When Si–O bond cleavage in Si(OH)F2-OSiH3 (a cluster model of SiO2) by OH⁻ in aqueous solution (6 additional explicit water molecules, 1 M etchant, associative mechanism) is calculated with B3LYP-D4/C-PCM (remark: this method missed its lab check), the free energy rise between the two structures that determine the ωB97M-V barrier (25 °C) is 53.7 kJ/mol.